[a mean-field microkinetic model on RPBE//rev-vdW-DF2 (worse than guessing on published processes)] thermal ALD of Ru on Ru(10-15) using Ru(dmbd)(CO)3 and H2, doses: 10 Pa for 2 s then 100 Pa for 10 s, with 5 s purges, dmbd: 2,3-dimethylbutadiene (remark: this model missed its lab check; every site acts as a step edge in the model; the model has no sink for the precursor's carbon, so any that stays limits growth; near this end, growth that counts as self-limited may still rise with the dose): lowest temperature of the ALD window (scanned from 50 to 400 °C) = 225 °C
[DFT-r2SCAN] ZnO (P63mc), wurtzite-type, sheared along [-12-10] on (10-10) with the remaining stresses relaxed to zero: volume change (at 21% shear strain) = -2.8 %, volume change (at 24.5% shear strain) = -3.9 %, volume change (at 26.2% shear strain) = -4.5 %, volume change (at 28% shear strain) = -5.2 %
[optB88-vdW//rev-vdW-DF2] reaction W((CH3)3CN)2* → W(CH3C(CH2)(CH3)N)((CH3)3CN)* + H* on W(110) (remark: this method puts whole depositions too far uphill; a ligand is bound by another atom than usual): reaction energy (each species adsorbed separately) = -0.46 eV
[ωB97M-V/C-PCM//B3LYP-D4] aqueous cleavage of the Si-O bond of Si(OSi(OH)3)(OH)2-OSi(OH)3 (a cluster model of SiO2) by acid hydrolysis with H3O⁺, 3 added explicit waters, c(etchant) = 1 mol/L, along the associative path (remark: this method missed its lab check; probably too high, as the hydronium must stay beside the bond): Gibbs energy of the reactant complex relative to the separated reactants (25 °C) = 26.7 kJ/mol, Gibbs energy of the first transition state relative to the separated reactants (Si-O forms, 25 °C) = 76.3 kJ/mol, Gibbs energy of the intermediate relative to the separated reactants (adduct, 25 °C) = 71.8 kJ/mol, Gibbs energy of the second transition state relative to the separated reactants (Si-O breaks and 2 H transfers, 25 °C) = 77.9 kJ/mol, Gibbs energy of the product complex relative to the separated reactants (25 °C) = 59.3 kJ/mol
[PBE0-D3(BJ)] gaseous TaF4(hmds), hmds: bis(trimethylsilyl)amido: dipole moment = 4.62 D, HOMO energy = -8.10 eV, calculated HOMO-LUMO gap = 6.71 eV, zero-point energy = 627.6 kJ/mol, standard entropy at 298 K = 640 J/(mol K), harmonic wavenumber of the strongest infrared band = 870 cm-1
[scalar-relativistic CCSD(T)] isolated system of one neutral bromine atom and one neutral indium atom, spin-polarized (unrestricted), lowest state found (remark: unlike r2SCAN's): net number of unpaired spins (0.6 Å apart) = 0.00
[r2SCAN+rVV10] pseudomorphic Nb on Mo(100) (remark: this method missed its lab check on wetting; the slab's magnetism may be an artefact): energy per atom to add monolayer 1 from the unstrained bulk metal (negative if it wets) = -0.54 eV, energy per atom to add monolayer 2 from the unstrained bulk metal = -0.01 eV, energy per atom to add monolayer 3 from the unstrained bulk metal = -0.09 eV, change in surface energy from the first monolayer, against the bulk metal = -0.88 J/m², binding energy per atom of the first monolayer against free atoms (positive if bound) = 7.30 eV, energy per atom to bury the first monolayer under the substrate's top layer = 0.39 eV
[HISS] baddeleyite-type HfO2, pair made of a niobium-for-hafnium substitution and an oxygen monovacancy, 3-fold Hf-coordinated O site, mean distance 2.08 Å, total magnetic moment 0 μB for q = +3 and 1 μB for q = +2 (remark: the pair isn't bound at some charges; this method missed its lab check): transition level above valence band (+3/+2) = 3.54 eV, transition level below conduction band (+3/+2) = 3.04 eV
[LC-ωPBE-D3(BJ)/SMD//B3LYP-D4] conversion of H2O2 and Ge(OH)(GeH3)(SiH3)2 to H2O and Ge(OH)(GeH3)(SiH3)(OSiH3) in an aqueous medium, un-ionized molecules at 1 M in pure water, without explicit solvation (remark: checked against only a few measurements): Gibbs energy of reaction at 25 °C = -436.0 kJ/mol
[HSE06 on r2SCAN geometries] amorphous InGaZnO4, O atom (neighbours Ga at 1.91 Å (which has 5 O), Zn at 2.01 Å (5 O), In at 2.08 Å (4 O); 2.61 Å from the defect) at an O vacancy (charge 0; the missing O was bonded to 2 In, 1 Ga and 1 Zn; nearest metals In at 1.8 Å, Zn at 1.9 Å, Ga at 2.2 Å, In at 2.7 Å and Zn at 3.2 Å) (remark: such values missed their lab check; a learned potential made the glass): quadrupole coupling C_Q of ¹⁷O = 4.74 MHz, field-gradient asymmetry η = 0.63
[transition-state theory on optB88-vdW//r2SCAN+rVV10] a-Si3N4 with an areal density of 4.3 per nm² for NH2 and 4.3 per nm² for NH, reaction [C2H3O2]* + HfCl4 → Cl* + [C2H3O2]HfCl3 at a full inhibitor layer of acetic acid (bound by AcOH + NH2* → C2H3O2* + NH3; 4.3 per nm²), less one molecule per cell,, 10 Pa gas pressure, 1.16 nm² cell (remark: not checked against measurements; its edge-sharing tetrahedra may be unusually reactive; one patch of a glass that a learned potential made; the slab has a lower form; with estimated vibrations): log10 of the net rate per site in s⁻¹, ignoring competing reactions (150 °C) = -14.9, log10 of the net rate per site in s⁻¹, ignoring competing reactions (250 °C) = -9.6, log10 of the net rate per site in s⁻¹, ignoring competing reactions (350 °C) = -5.9
[DFT-r2SCAN] fcc-Al(111)/rs-TiN(001)/fcc-Al(111) with a 4-atomic-layer TiN film, stack read upward, surface meshes matched 12:10:12 by count, imposed strain up to 3.7%, close-packed rows and the two electrodes each aligned (remark: an idealized interface): net Bader charge per area of the lower Al = 4.5 e/nm², net Bader charge per area of the TiN = -9.0 e/nm², net Bader charge per area of the upper Al = 4.5 e/nm²
[PW6B95-D3(BJ)//ωB97X-D3(BJ)] SiH3N(CH3)2 + CH3OH → SiH3OCH3 + HN(CH3)2 (gas-phase protonolysis) (remark: the same calculation in ωB97M-V missed its lab check on activation energies): activation enthalpy at 298 K (from separated reactants, singlet path) = 54.9 kJ/mol
[ωB97X-D3(BJ)] gaseous CrMe, name: methylchromium: Cr-C distance = 2.063 Å
[rev-vdW-DF2//r2SCAN+rVV10] Co(0001) with a terrace F coverage of 4.8 nm⁻², etch step *CoF + *F → CoF2(g) (the Co is an adatom, and takes F from the terrace), simulation cell with a 0.84 nm² cross-section parallel to the surface (remark: not checked against measurements; the open-shell product is less sure): desorption energy of the gaseous product = 2.65 eV
[r2SCAN-D4//ωB97X-D3(BJ)] gaseous [LiH]2, name: lithium hydride dimer (remark: not checked against measurements): vertical ionization energy = 7.98 eV, adiabatic ionization energy = 6.81 eV